Simulation summary

tetragonal Pa2RuSb4 (P-4m2, No. 115); PBE; net spin moment: 0.0 Bohr magnetons per atom
monoclinic NaAg2CuF6 (P2_1, No. 4); r2SCAN; ρ: 5.33 g/cm³; formation energy ΔE_cp relative to the most competing phases: -1 meV per atom; E_coh: 3.41 eV atom⁻¹
orthorhombic HfTaN3 (Cmcm, No. 63); r2SCAN; ρ: 12.10 g/cm³; formation energy ΔE_cp relative to the most competing phases: 30 meV per atom; E_coh: 7.26 eV atom⁻¹; N(E_F): 0.03 per eV per atom
tetragonal Na4FeBi4As (I4/mmm, No. 139); PBE; volume per atom: 27 Å³/atom